Compound, Space group, Method, Result
Hf2NbGe, P4/mmm, r2SCAN, "electrons per atom (filled shells, Ge 4p) 3.0; band centre from the Fermi level (filled shells, Ge 4p) -2.92 eV"
orthorhombic Er₅Co₂Te₂, Cmcm, r2SCAN, "electrons per atom (filled shells, Te 5p) 4.5; band centre from the Fermi level (filled shells, Te 5p) -4.05 eV"
orthorhombic ZrMnGa, Imma, r2SCAN, "electrons per atom (filled shells, Ga 4p) 2.6; band centre from the Fermi level (filled shells, Ga 4p) -3.14 eV"
Ag2Sb3Te3Se2, I4/mmm, r²SCAN+rVV10, "electrons per atom (filled shells, Ag 4d) 9.8; band centre from the Fermi level (filled shells, Ag 4d) -4.04 eV; electrons per atom (filled shells, Sb 5s) 1.9; band centre from the Fermi level (filled shells, Sb 5s) -9.17 eV; electrons per atom (filled shells, Sb 5p) 2.8; electrons per atom (filled shells, Te 5s) 1.9"
tetragonal Co₂CuGe, I4/mmm, r2SCAN, "electrons per atom (filled shells, Co 3d) 8.0; band centre from the Fermi level (filled shells, Co 3d) -1.99 eV; electrons per atom (filled shells, Cu 3d) 9.7; band centre from the Fermi level (filled shells, Cu 3d) -3.21 eV; electrons per atom (filled shells, Ge 4s) 1.4; band centre from the Fermi level (filled shells, Ge 4s) -10.01 eV"
monoclinic Zr₃Ni₂Pt₂As₄, Pm, r2SCAN, "electrons per atom (filled shells, As 4s) 1.6; band centre from the Fermi level (filled shells, As 4s) -12.29 eV; electrons per atom (filled shells, As 4p) 3.7; band centre from the Fermi level (filled shells, As 4p) -4.49 eV"
Ba3CaGa3, P63/mmc, r2SCAN, "electrons per atom (filled shells, Ba 5p) 5.9; band centre from the Fermi level (filled shells, Ba 5p) -14.00 eV; electrons per atom (filled shells, Ga 4s) 1.4; band centre from the Fermi level (filled shells, Ga 4s) -5.68 eV; electrons per atom (filled shells, Ga 4p) 3.0; band centre from the Fermi level (filled shells, Ga 4p) -1.39 eV"
hexagonal LuAl₃C₃, P6₃/mmc, r2SCAN, "electrons per atom (filled shells, Lu 5d) 2.0; electrons per atom (filled shells, Lu 4f) 14; band centre from the valence band top (filled shells, Lu 4f) -4.07 eV; electrons per atom (filled shells, Al 3p) 1.5; electrons per atom (filled shells, C 2p) 3.8; band centre from the valence band top (filled shells, C 2p) -3.16 eV"
Ga2GeO4, Ama2, r2SCAN, "electrons per atom (filled shells, Ga 4s) 0.5; band centre from the valence band top (filled shells, Ga 4s) -6.50 eV; electrons per atom (filled shells, Ga 4p) 0.8; band centre from the valence band top (filled shells, Ga 4p) -4.09 eV; electrons per atom (filled shells, Ge 4s) 1.5; band centre from the valence band top (filled shells, Ge 4s) -4.34 eV"
monoclinic LaPd₂F₈, C2/m, r2SCAN, "electrons per atom (filled shells, F 2p) 5.5; band centre from the valence band top (filled shells, F 2p) -3.74 eV"
quadruple perovskite YCu3Fe4O12, Im-3, r²SCAN+U, "electrons per atom (filled shells, O 2p) 5.1; band centre from the valence band top (filled shells, O 2p) -3.13 eV"
tetragonal VPd₁₂Ga₃, P4/mmm, r2SCAN, "electrons per atom (filled shells, V 3d) 3.6; band centre from the Fermi level (filled shells, V 3d) -2.07 eV; electrons per atom (filled shells, Pd 4d) 9.3; band centre from the Fermi level (filled shells, Pd 4d) -2.83 eV; electrons per atom (filled shells, Ga 4s) 1.2; band centre from the Fermi level (filled shells, Ga 4s) -6.38 eV"
Fe5Co, C2/m, r2SCAN, "electrons per atom (filled shells, Fe 3d) 6.8; band centre from the Fermi level (filled shells, Fe 3d) -2.42 eV; electrons per atom (filled shells, Co 3d) 7.8; band centre from the Fermi level (filled shells, Co 3d) -2.51 eV"
orthorhombic FrH₂AsO₄, Fdd2, r2SCAN, "electrons per atom (filled shells, O 2p) 5.0; band centre from the valence band top (filled shells, O 2p) -2.07 eV"
K2MgPu2Se6, C2/m, r²SCAN+rVV10, "electrons per atom (filled shells, K 3p) 6.0; band centre from the valence band top (filled shells, K 3p) -13.34 eV; electrons per atom (filled shells, Pu 6d) 2.4; electrons per atom (filled shells, Pu 5f) 5.1; band centre from the valence band top (filled shells, Pu 5f) -1.32 eV; electrons per atom (filled shells, Se 4p) 4.7"
trigonal Bi₂ScO₆, P321, r2SCAN, "electrons per atom (filled shells, Bi 6s) 1.2; band centre from the Fermi level (filled shells, Bi 6s) -9.36 eV; electrons per atom (filled shells, Bi 6p) 1.1; band centre from the Fermi level (filled shells, Bi 6p) -4.80 eV; electrons per atom (filled shells, Sc 3d) 1.1; band centre from the Fermi level (filled shells, Sc 3d) -3.40 eV"
orthorhombic Ca₈AlSn₂, Immm, r2SCAN, "electrons per atom (filled shells, Al 3p) 3.7; band centre from the Fermi level (filled shells, Al 3p) -1.43 eV; electrons per atom (filled shells, Sn 5s) 1.7; band centre from the Fermi level (filled shells, Sn 5s) -7.53 eV; electrons per atom (filled shells, Sn 5p) 4.4; band centre from the Fermi level (filled shells, Sn 5p) -2.15 eV"
tetragonal MnFeCrO₄, P4₁22, r²SCAN+U, "electrons per atom (filled shells, O 2p) 5.2; band centre from the valence band top (filled shells, O 2p) -3.89 eV"
tetragonal TiNb₅Pt₂, P4̄m2, r2SCAN, "electrons per atom (filled shells, Ti 3d) 2.8; band centre from the Fermi level (filled shells, Ti 3d) -1.76 eV; electrons per atom (filled shells, Nb 4d) 4.3; band centre from the Fermi level (filled shells, Nb 4d) -2.31 eV; electrons per atom (filled shells, Pt 5d) 8.7; band centre from the Fermi level (filled shells, Pt 5d) -4.42 eV"
monoclinic Pd₄Pt₃Zn, C2/m, r2SCAN, "electrons per atom (filled shells, Pd 4d) 9.3; band centre from the Fermi level (filled shells, Pd 4d) -2.78 eV; electrons per atom (filled shells, Pt 5d) 9.0; band centre from the Fermi level (filled shells, Pt 5d) -3.01 eV; electrons per atom (filled shells, Zn 3d) 10; band centre from the Fermi level (filled shells, Zn 3d) -7.06 eV"
triclinic Ba₂Co₂Ge₂C, P1̄, r2SCAN, "electrons per atom (filled shells, Ba 5p) 6.0; band centre from the Fermi level (filled shells, Ba 5p) -13.59 eV; electrons per atom (filled shells, Co 3d) 7.9; band centre from the Fermi level (filled shells, Co 3d) -1.94 eV; electrons per atom (filled shells, Ge 4s) 1.6; band centre from the Fermi level (filled shells, Ge 4s) -8.43 eV"
tetragonal Co₁₄IrPt, P4/mmm, r2SCAN, "electrons per atom (filled shells, Co 3d) 7.7; band centre from the Fermi level (filled shells, Co 3d) -2.93 eV; electrons per atom (filled shells, Ir 5d) 8.2; band centre from the Fermi level (filled shells, Ir 5d) -3.45 eV; electrons per atom (filled shells, Pt 5d) 9.1; band centre from the Fermi level (filled shells, Pt 5d) -4.27 eV"
Na4CaP6O18, C2/c, r2SCAN, "electrons per atom (filled shells, P 3p) 1.2; band centre from the valence band top (filled shells, P 3p) -5.28 eV; electrons per atom (filled shells, O 2p) 5.0; band centre from the valence band top (filled shells, O 2p) -2.51 eV"
tetragonal HfPt₂Zn, I4/mmm, r2SCAN, "electrons per atom (filled shells, Hf 5d) 3.2; band centre from the Fermi level (filled shells, Hf 5d) -3.82 eV; electrons per atom (filled shells, Pt 5d) 9.0; band centre from the Fermi level (filled shells, Pt 5d) -4.45 eV; electrons per atom (filled shells, Zn 3d) 9.9; band centre from the Fermi level (filled shells, Zn 3d) -8.12 eV"